Calculated properties

Crystal  System  Method  Remark  Result
outward diffusion of N at the Ru(0001) surface  the most weakly bound atom of an adsorbed layer of 10.5 N atoms/nm² (6 per cell), with the others left on the surface, from its most stable site 2.15 to 4.3 Å deep to that up to 2.15 Å deep  r2SCAN+rVV10 + harmonic transition-state theory on rescaled rev-vdW-DF2 geometries and vibrations  not checked against measurements  log₁₀[k(200 °C)/s⁻¹] 0.4; log₁₀[k(300 °C)/s⁻¹] 2.5; log₁₀[k(400 °C)/s⁻¹] 4.1
bare Co(0001)  N atom (bonded to 3 Co of the surface) of reacted NF3 (split into N (on Co) and 3 × F (on Co)), coverage 1.19 per nm²  PBEsol ΔSCF on r2SCAN+rVV10 geometries  its lab check passed, but had no case like this; other products may be lower  N 1s BE (vs. EF, one-point calibration to experiment) 396.79 eV
amorphous SiO2 with an orthorhombic Hf0.5Zr0.5O2(100) overlayer  Hf atom (bonded to 7 O at 1.94 to 2.53 Å and 1 H at 2.01 Å; bonded to the added H; 1.5 Å into the orthorhombic Hf0.5Zr0.5O2 from the interface) at interstitial H (charge -1; 3.4 Å into the orthorhombic Hf0.5Zr0.5O2 from the interface) in a stack  DFT-HSE06  one small model of the interface; the alloy is an ordered stand-in  ground-state intrinsic atomic orbital charge q_IAO of Hf 1.45 e
p(2×2)-O/Ir(111) (0.25 ML, fcc hollow)  Cl atom (in Cl2Si; bonded to Si) of reacted SiHCl3 (split into Cl2Si (on Ir and O), H (on O) and Cl (on Ir)), surface coverage 0.98 nm⁻²  RPBE ΔSCF on r2SCAN+rVV10 geometries  not checked against measurements; other products may be lower  chemical shift of the chlorine 2p3/2 binding energy relative to chlorine bonded to silicon in SiHCl3 vapour, corrected by adding the work function of the adsorbate-free surface -2.07 eV
hexagonal gallium nitride  Li–Si complex (Li_Ga–Si_Ga), charge -1, Cs symmetry, atom: the defect's Si, with 4 N as neighbours  DFT-r2SCAN  further local modes may be missing  ωE (stiffest axis, all other atoms clamped) 584 cm⁻¹; single-atom vibrational frequency along the axis of intermediate stiffness with all other atoms frozen 523 cm⁻¹; Einstein wavenumber along the softest principal axis (all other atoms fixed) 515 cm⁻¹
reaction Ti(CH3)CpCl2* + H* → TiCpCl2* + CH4* on Al-terminated γ-TiAl(110)  -  harmonic transition-state theory on rev-vdW-DF2  this method missed its lab check on barriers; the barrier may be far too high, as the path may not begin at the reactant's lowest pose  200 °C forward rate constant per site at unit coverages, log10(k/s⁻¹) -2.9; 300 °C forward rate constant per site at unit coverages, log10(k/s⁻¹) -0.1; 400 °C forward rate constant per site at unit coverages, log10(k/s⁻¹) 2.0; log10 of the reverse reaction rate per site in s⁻¹ at unit coverages and 300 °C -8.0
thorium at the coincidence-lattice interface of iridium (111) with the (0001) face of β-phase Si3N4  Γ = 1/1.60 atoms/nm², 25:3 interface supercell, twisted by 30°, Si3N4 lattice strained 3.2% and 3.2%  DFT-r2SCAN  not checked against measurements; an idealized interface, with no sites tried inside the Si3N4; includes a transfer of charge that parted faces wouldn't have  solute segregation energy to the free Si3N4 fracture surface relative to a substitutional site in bulk Ir (negative if bound) -3.71 eV
clean Cu(111) surface  triethylaluminium adsorbed, slab cell with a surface area of 0.88 nm²  transition-state theory on optB88-vdW//r2SCAN+rVV10  not checked against measurements; crowded by its periodic images  Arrhenius E_des for intact molecular desorption at 250 °C 1.06 eV; log10 of the molecular desorption rate constant in s⁻¹ at 150 °C 5.8; log10 of the molecular desorption rate constant in s⁻¹ at 250 °C 8.2; log10 of the molecular desorption rate constant in s⁻¹ at 350 °C 9.8; log10 of the molecular desorption rate constant in s⁻¹ at 450 °C 10.9